DFT results

## ZnMnCr4Te8 (F-43m)
r²SCAN+rVV10 results
energy separation between the spin-up and spin-down valence band maxima: 0.59 eV
CBM offset between the two spin channels: 0.12 eV